{"formula": "V4P2O", "sg": "P-6m2", "xc": "PET-OMat-S (machine-learned potential)", "lowest zone-center optical phonon frequency (negative if imaginary) [cm^-1]": 109.1}
{"formula": "4H-Ge", "sg": "P6_3/mmc", "case": "+2% biaxial strain in the (0001) plane, other dimensions held", "xc": "PET-OMAD-S (machine-learned potential)", "lowest zone-center optical phonon frequency (negative if imaginary) [cm^-1]": 49.70}
{"formula": "Zr2As3PS12", "sg": "Pm", "case": "+2.25% shear strain between [001] and [010]", "xc": "GGA-PBE", "lowest zone-center optical phonon frequency (negative if imaginary) [cm^-1]": 50.42}
{"formula": "tetragonal BiClO", "sg": "P4/nmm", "case": "at 2 GPa", "xc": "PBE+D3(BJ)", "lowest zone-center optical phonon frequency (negative if imaginary) [cm^-1]": 72.41}